DFT results

PBEsol gives LaMg3 (space group P63/mmc) a formation enthalpy of -0.1 eV per atom. Experimentally, LaMg3 (Fm-3m) has a formation enthalpy of -53.6 kJ/mol.